Simulation summary

* O vacancy near the nitrided SiO2/4H-SiC interface (polar faces), nitrided SiO2/4H-SiC(0001) interface 1 (Si face), 5.5 Å into the a-SiO2, site coordinated by 2 Si: HISS (remark: one site in one model; one charge is only metastable; not converged with the cell's size; the same calculation in HSE06 missed its lab check) E(+1/0) − EV in terms of the 4H-SiC valence band edge -0.22 eV